Calculated properties

- In3GaAl2N6 (C2), (100) surface, 9.9 Å film: DFT-HSE06 E_vac − E_CBM 3.92 eV
- Pb₄SSe₄Sn (11-20) (#160), 8.5 Å thin film: DFT-HSE06 E_vac − E_CBM 3.24 eV
- AlInSb₂ (11-20) (#160), 9.0 Å thin film: HSE06@PBE E_vac − E_CBM 3.66 eV
- Cl₂CoO₈, two-dimensional (2D) nanosheet: DFT-HSE06 E_vac − E_CBM 4.43 eV